Calculated properties

tetragonal Cs5AgI4 (I4/mmm, tetragonal) | r2SCAN+rVV10 | electrons per atom (filled shells, Cs 5p): 6.0 | band centre from the valence band top (filled shells, Cs 5p): -8.76 eV | electrons per atom (filled shells, Ag 4d): 10 | band centre from the valence band top (filled shells, Ag 4d): -2.84 eV | electrons per atom (filled shells, I 5p): 5.8 | band centre from the valence band top (filled shells, I 5p): -2.26 eV
monoclinic Ba2AlAmO5 (P21, monoclinic) | r2SCAN | electrons per atom (filled shells, Ba 5p): 5.8 | band centre from the valence band top (filled shells, Ba 5p): -13.38 eV | electrons per atom (filled shells, Al 3p): 0.7 | band centre from the valence band top (filled shells, Al 3p): -4.99 eV | electrons per atom (filled shells, Am 6d): 1.2 | band centre from the valence band top (filled shells, Am 6d): -4.50 eV
monoclinic AuTeCl (P21/c, monoclinic) | r2SCAN+rVV10 | electrons per atom (filled shells, Au 5d): 9.5 | band centre from the valence band top (filled shells, Au 5d): -4.03 eV | electrons per atom (filled shells, Te 5s): 1.9 | band centre from the valence band top (filled shells, Te 5s): -11.04 eV | electrons per atom (filled shells, Te 5p): 4.0 | band centre from the valence band top (filled shells, Te 5p): -2.69 eV
monoclinic Sc4Cr2Si3C3 (C2/c, monoclinic) | r2SCAN | electrons per atom (filled shells, Sc 3d): 1.9 | electrons per atom (filled shells, Cr 3d): 5.0 | band centre from the Fermi level (filled shells, Cr 3d): -2.39 eV | electrons per atom (filled shells, Si 3p): 3.0 | electrons per atom (filled shells, C 2p): 3.3 | band centre from the Fermi level (filled shells, C 2p): -2.99 eV